Simulation summary

monoclinic Hf2NbVN4 (Cm, monoclinic) by SOGGA -> electronic density of states near the Fermi level (within about 0.4 eV) 0.296 states/eV per atom
trigonal NiSe (P-3m1, trigonal), point defect V_{Se}^{0}, 36-atom cell by DFT-r2SCAN -> electronic density of states near the Fermi level (within about 0.4 eV) 0.818 states/eV per atom